Computed values

Crystal	Space group	System	Method	Formation energy [eV]
monoclinic In<sub>3</sub>Ga<sub>2</sub>P<sub>3</sub>As<sub>2</sub>	Cm	neutral As antisite on the In site (next to 1 As and 3 P), 30-atom cell, chemical potentials of the pure elements	PET-OMAD-S+D3(BJ) (machine-learned potential)	1.7
c-BAs	-	neutral As monovacancy, supercell size: 32 atoms, chemical potential limit: As-rich	r²SCAN	5.9